SrMgPtGe2 (I-4m2, #119) / BEEF-vdW / E_f: -0.61 eV/atom